DFT results

Crystal; Space group; System; Functional; Remark; Result
OH-terminated α-Al₂O₃(0001) with 15.3 bridging OH nm⁻²; -; band of the C-H stretch of CH bonded to two C and Ru (4 modes per cell) at the reacting site after the step O-H* + Ru(EtCp)2 → O-Ru(EtCp)* + EtCpH, in-plane cell area of 1.4 nm²; r²SCAN+rVV10; "not checked against measurements; the product may have lower forms"; infrared intensity (per cell, field normal to the surface) 3.5 km/mol
α-cristobalite SiO₂(101) slab bearing 4.9 single silanols (≡Si-OH) per square nanometer of surface; -; "band of the O-H stretch of hydrogen-bonded OH bonded to Si (mixed with the O-H stretch of weakly hydrogen-bonded OH bonded to Hf and Si; one mode per cell) at the reacting site after the step O-HfCl3* + Me2NNH2 → O-HfCl2(NHNMe2)* + HCl (earlier: HfCl4 binds at O-H and loses Cl as HCl), in-plane cell area of 1.6 nm²"; r²SCAN+rVV10; the product may have lower forms; "mean length of the stretching bonds 0.968 Å; Cartesian force constant between the bond's two atoms (along the bond) 46.1 eV/Å²; share of the named motion in the band 71 %; hydrogen-bond length from H to Cl 2.29 Å"
gas-phase SiF₂(CH₃)(N(CH₃)₂) + HF ⟶ SiF₃N(CH₃)₂ + CH₄; -; -; ωB97M-V//ωB97X-D3(BJ); -; "Eckart tunneling factor at the highest transition state (100 °C) 1.8; Eckart tunneling factor at the highest transition state (200 °C) 1.4; Eckart tunneling factor at the highest transition state (300 °C) 1.3; Eckart tunneling factor at the highest transition state (400 °C) 1.2"
freestanding (101)-oriented tetragonal ZrO₂ (P42/nmc) thin film with a thickness of 6 cation layers; -; a × b × c = 3.6 × 3.6 × 5.2 Å for indexing, unterminated, 1 Y_Zr and 1 H_i in a 45 Å² surface cell, dopants in the sub-surface cation layer; one-shot HSE06 on r²SCAN+rVV10 orbitals and geometries; "not checked against measurements; the k-mesh can miss a band edge"; "ionisation energy (face near the dopants) 7.77 eV; ionisation energy (far face) 7.46 eV; electron affinity (face near the dopants) 2.71 eV; electron affinity (far face) 2.40 eV; theoretical band gap (counting any surface states) 5.06 eV"
intermediate in the aqueous cleavage of the Si-N bond of Si(NH2)(OH)2-NH2 (a cluster model of silicon nitride) by H3PO4 with H3O⁺; -; "3 further explicit waters, etchant at 1 mol/L, its parts already together, associative path; at this point: adduct"; ωB97M-V/SMD//B3LYP-D4; -; "Si-N Wiberg bond order (bond to the leaving group) 0.47; intrinsic atomic orbital charge on the central Si 1.86 e; intrinsic atomic orbital charge on the leaving N -0.77 e"
gaseous NbCl4(NEtMe)⁻; -; doublet, anion of: tetrachloro(ethylmethylamido)niobium; ωB97X-D3(BJ); -; "shortest Nb-Cl distance (center to ligand) 2.376 Å; longest Nb-Cl distance (center to ligand) 2.429 Å; Nb-N distance 1.934 Å; smallest Cl-Nb-Cl angle 88 degrees; largest Cl-Nb-Cl angle 170 degrees; smallest Cl-Nb-N angle 95 degrees"
amorphous InGaZnO4 with 6.9 OH per nm²; -; "N atom (in C8H23N2Si; bonded to H, 2 C and Si; donating an H bond to O) of reacted SiH2(NEt2)2 (turned into C8H23N2Si (with H from the slab, on Ga and O)), coverage 0.43 per nm²"; HSE06 ΔSCF on r²SCAN+rVV10 geometries; "not checked against measurements; one small patch, and a learned potential made the glass; the surface is metastable, as it has a lower form; other products may be lower"; core-level N 1s binding-energy shift (relative to N bonded to 2 C and Si in gaseous SiH2(NEt2)2) 0.93 eV
diamond-cubic germanium; -; complex formed by substitutional C and substitutional N, at the measured lattice, charge 0, C3v symmetry, local vibrational mode: the 2nd highest of 3, 2-fold degenerate; r²SCAN; the cell may be too small; "harmonic wavenumber 558 cm-1; harmonic wavenumber (64-site cell, one k-point) 567 cm-1; harmonic wavenumber (¹⁵N in place of ¹⁴N at the defect's N) 540 cm-1"
ordered Hf₀.₅Zr₀.₅O₂; Pc; complex formed by W substituting for Hf and an O self-interstitial, polar orthorhombic phase, Hf and Zr in alternate (001) planes, charge +1, spin 1/2, about C1 symmetry, nucleus: Hf with 7 O at 2.02 to 2.25 Å, 3.14 Å from the atom with the most spin; DD-PBE0 on HSE06 geometries; "hardly checked against measurements for such a metal; this charge is never the stable one; the isotropic part lacks core polarization"; "isotropic ¹⁷⁷Hf hyperfine coupling a -2.93 MHz; axial ¹⁷⁷Hf hyperfine coupling b (A∥ = a + 2b) -0.14 MHz"
cubic indium phosphide; F4̄3m; Bi substituting for In, spin state with total moment 0 μB for defect charge +2 and 1 μB for defect charge +1; HISS; such barriers missed their lab check, and real ones can be far lower; "Marcus capture barrier (electron capture at charge +2) 1.13 eV; classical capture barrier from the configuration-coordinate curves (hole capture at charge +1) 0.08 eV; Marcus capture barrier (hole capture at charge +1) 0.05 eV"
Cr-doped wurtzite GaN with Cr on 4.17% of cation sites; -; 0 GPa, Ga₄₆Cr₂N₄₈ quasirandom supercell, single configuration; r²SCAN+rVV10; the gap is narrow, which makes responses unsure; "mean Born effective charge of Ga (perpendicular to c) 2.65 e; mean Born effective charge of Ga (along c) 2.78 e; mean Born effective charge of Cr (perpendicular to c) 2.63 e; mean Born effective charge of Cr (along c) 2.40 e; mean Born effective charge of N (perpendicular to c) -2.65 e; mean Born effective charge of N (along c) -2.76 e"
adsorbate-free Cu(111); -; Al atom (bonded to O and 2 C, and to 2 Cu of the surface) of intact adsorbed AlMe2(OiPr), surface concentration Γ = 0.67 nm⁻²; RPBE ΔSCF on r²SCAN+rVV10 geometries; "its lab check passed, but had no case like this; its calibration, in a metal, may not carry over"; core-level Al 2p3/2 binding energy (from the Fermi level, calibrated to one measured line) 72.36 eV
SiO₂/Si₃N₄; -; "N atom (bonded to 3 Si at 1.75 to 1.76 Å; 4.8 Å from the defect's centre; 5.0 Å into the amorphous Si3N4 from the other interface) at an N vacancy (charge -3; 6.2 Å into the amorphous Si3N4 from the interface) in a stack"; r²SCAN ΔSCF on HSE06 geometries; "atoms' shifts narrowly missed their lab check; one small model of the interface; not converged with the cell's size"; core-level N 1s binding-energy shift (relative to the same atom without the defect) -1.34 eV
a-In–Ga–Zn–O with cation ratio In:Ga:Zn = 1:2:1; -; In atom (bonded to 6 O at 2.11 to 2.27 Å), undefected host, quenched structure no. 7; HSE06 on r²SCAN geometries; "such values missed their lab check, which had only other elements; a learned potential made the glass"; quadrupole coupling C_Q of ¹¹⁵In -130 MHz
AlF3; -; recoiling Al atom, α-AlF3 structure, bonded to 6 F, 176-atom cell at 0 K, kicked about 3° off [10-10], 40° from pointing at a bonded neighbour, on a line that passes 1.1 Å from the F atom 1.4 Å ahead, one trajectory after a recoil of 81 eV; r²SCAN molecular dynamics; -; "potential energy over the perfect crystal's (at 36.15 fs) 34.49 eV; potential energy over the perfect crystal's (at 53.98 fs) 48.62 eV; potential energy over the perfect crystal's (at 80.65 fs) 50.28 eV; potential energy over the perfect crystal's (at 121.65 fs) 43.20 eV; potential energy over the perfect crystal's (at 182.99 fs) 37.84 eV; potential energy over the perfect crystal's (at 269.62 fs) 31.69 eV"
a-In–Ga–Zn–O with cation ratio In:Ga:Zn = 3:1:1; -; "O atom (of a hydroxyl; neighbours In at 2.10 Å (which has 5 O), Zn at 2.24 Å (4 O), In at 2.28 Å (6 O); H at 0.975 Å; 0.97 Å from the defect) at interstitial H (charge -1; as a hydroxyl; nearest metals Ga at 2.5 Å, In at 2.6 Å, In at 2.7 Å, Zn at 2.8 Å and In at 2.8 Å)"; LAK ΔSCF on r²SCAN geometries; "a learned potential made the glass; it may ionize in a larger cell; metals trap two of the electrons, and in HSE06 such forms are almost never as stable as charge +1; without the cell's charged background, about 0.2 eV higher per unit of positive charge"; core-level O 1s binding-energy shift (relative to its element's mean in the defect-free film) 1.02 eV
gas-phase reaction CH2CCHCHCHCCH → CHCCHCHCHCCH + H; -; -; a collision-limit estimate on ωB97M-V//PBE0-D3(BJ) with Lindemann falloff; not checked against measurements; log10 of an upper bound on the rate constant in s⁻¹ (300 °C, in 100 Pa of N2) -14.6
reaction 5 MoH2Cp2(g) + 3/2 Si2Cl6(g) + 29/2 H2(g) → Mo5Si3(s) + 5 CpH(g) + 25/2 C2H4(g) + 9 HCl(g); -; -; RPBE//rev-vdW-DF2; this method missed its lab check, putting depositions too far uphill; "electronic reaction energy 0.16 eV; reaction free energy with each gas at 1 bar (200 °C) -4.51 eV; reaction free energy with each gas at 1 bar (300 °C) -5.85 eV; reaction free energy with each gas at 1 bar (400 °C) -7.11 eV"
a single Hf adatom at a close-packed step of Ni(100); -; -; transition-state theory on RPBE; "the same calculation in r2SCAN+rVV10 missed its lab check on barriers; the adatom is metastable, as it's lower once it enters or rearranges the surface; the prefactor is assumed, and may be tenfold off"; "rate per path of descending the step by exchange (25 °C) 1400 s⁻¹; rate per path of descending the step by exchange (100 °C) 94000 s⁻¹; rate per path of descending the step by exchange (250 °C) 1.1e+07 s⁻¹; rate per path of descending the step by exchange (400 °C) 1.6e+08 s⁻¹"
elementary step Zr(C₂H₅)F₃* → ZrF₃* + C₂H₅* on the Al-terminated D0₂₃-ZrAl₃(110) slab; -; -; r²SCAN+rVV10//rev-vdW-DF2; the same calculation in rev-vdW-DF2 missed its lab check; activation barrier from the adsorbed reactant 1.01 eV
aqueous cleavage of the Ge-Ge bond of Ge(OGeH3)3-GeH3 (a cluster model of germanium under its native oxide) by F⁻; -; 3 additional explicit H₂O, etchant at 1 mol L⁻¹, associative reaction path; ωB97M-V/SMD//B3LYP-D4; "this method missed its lab check; the change with temperature is unreliable; rough, as its top isn't a saddle; ωB97M-V's barriers for Ge and SiGe are far above those from measured etch rates"; "Gibbs energy barrier at 80 °C (largest rise from the reactants or any minimum reached first) 142.0 kJ/mol; log10 of the Eyring rate per bond in s⁻¹ (80 °C, 1 mol/L of etchant) -8.1"
wurtzite GaN; P63mc; Ge on Ga's site next to a vacancy of N, charge +1, spin 1/2, about C3v symmetry, nucleus: N with 4 Ga at 1.94 to 1.96 Å, 4.56 Å from the atom with the most spin, mean of 6 alike; HSE; -; "isotropic ¹⁴N hyperfine coupling a 1.03 MHz; axial ¹⁴N hyperfine coupling b (A∥ = a + 2b) 0.20 MHz; quadrupole coupling eQVzz/h of ¹⁴N -0.07 MHz; net spin on the atom (in its Voronoi cell) 0.004 electrons; net p spin on the atom (in its PAW sphere) 0.002 electrons"
Mo_Al near the a-Al₂O₃/monolayer MoS₂ interface; -; distance to interface 1 = 2.9 Å, in a-Al₂O₃, O coordination number 4; HSE06+D3(BJ); "one site in one model; not converged with the cell's size; this method missed its lab check; includes rebonding"; "vertical level above valence band of monolayer MoS2 (charge +1 to +2) 0.29 eV; relaxation energy after the vertical transition (charge +1 to +2) 1.22 eV; mass-weighted displacement ΔQ between the charge states (+2/+1) 4.1 amu^½ Å"
subsurface N migration toward the (101̄0) surface of Ru; -; subsurface (up to 2.15 Å deep) → surface, most stable site of each, for the weakest-bound N at 4.3 atoms/nm² (3/cell), others still adsorbed; r²SCAN+rVV10 on rescaled rev-vdW-DF2 geometries; not checked against measurements; overall barrier (without zero-point energy) 0.05 eV
In on S's site in free-standing monolayer 1T-HfS2; -; -; HSE; such sites, shapes and spins missed their lab check; "net spin moment (charge +2) 1 μB; distance from the In atom to its nearest neighbour, S (charge +2) 3.09 Å; Bader charge of the In atom (charge +2) 0.55 e; net spin moment (charge +1) 0.0 μB; distance from the In atom to its nearest neighbour, Hf (charge +1) 3.63 Å; Bader charge of the In atom (charge +1) 0.45 e"
β-Si₃N₄(0001) slab capped with 6.0 OH/nm² and 6.0 NH/nm²; -; etch step (*N)2(*NH)Si(OH) + HF(g) + NH3(g) → (*N)2(*NH)SiF + H2O(g) + NH3(g) (HF replacing OH, with NH3 as the proton's relay), simulation cell of 1.50 nm²; r²SCAN+rVV10; "a proton is already shared or passed in the adsorbed state; the surface is metastable, as it has a lower form"; zero-point correction to the co-adsorption energy of both molecules before reaction 0.18 eV
Cl-terminated Si(100)-(2×1) (one Cl per dimer atom); -; "etch step (*Si)2(*SiCl)SnCl → the surface without it + SnCl2(g) (SnCl2 leaving, with its neighbour's Cl; Sn in place of the reacting Si atom), simulation cell of 1.18 nm²"; HSE06-D3(BJ)//r²SCAN+rVV10; "not checked against measurements; for the first to leave a perfect terrace"; reaction energy (to the adsorbed products, before desorption) 4.02 eV
a shorted capacitor of polar (Pca21) Hf0.5Zr0.5O2 (001) between Mo(110) electrodes; -; 8 cation planes thick, ordered alloy, bcc Mo strained to fit the film, abrupt single-domain model, polarization counted from cubic fluorite, with 1/2 O added for each outermost cation at its top interface, at the top electrode; r²SCAN+rVV10; "this method missed its lab check; includes any change in the interface's bonding"; "change in the electron barrier on polarization switching (pointing away from the electrode minus toward it) -0.19 eV; effective screening length -0.016 Å"
CH₃ adsorbate on the Si termination of NiSi₂(111) with an existing PF₃ adlayer (1.7 PF₃ nm⁻²); -; in-plane cell area 1.15 nm²; rev-vdW-DF2; an adsorbed state may be short-lived; "net Bader charge on the adsorbate -0.62 e; work function change on adsorption -0.04 eV; highest harmonic wavenumber of the adsorbate 3010 cm-1"
an extra Mg atom in amorphous La2O3; -; charge +2, Fermi level at mid-gap, mean over cells' lowest sites; DD-PBE0 on r²SCAN geometries; "not checked against measurements; a learned potential made the glass; the glass settled further in some cells"; solution energy (against a free Mg atom) -5.36 eV
hydroxylated wurtzite ZnO(0001), with 5.6 bridging OH per nm²; -; "Cl atom (bonded to B, and to Zn of the surface; one of 2 alike) of intact adsorbed BCl3, coverage 0.92 per nm²"; r²SCAN+rVV10; "the slab has an unscreened polarization field; at best metastable, as a reacted form is lower; a bond of the surface opens"; "bond length Cl-B 2.05 Å; bond length Cl-Zn (to the surface) 2.61 Å; height above the adsorbate-free surface's top heavy atom 1.1 Å"
NbSi₂ (niobium disilicide); P6₂22; Ge substituting for Nb, chemical potentials bounded by the elemental phases or spontaneous vacancy formation, competing compounds not considered; r²SCAN; not checked against measurements; "solution energy (Nb-rich, Ge from bulk Ge) 5.32 eV; solution energy (Si-rich, Ge from bulk Ge) 3.71 eV"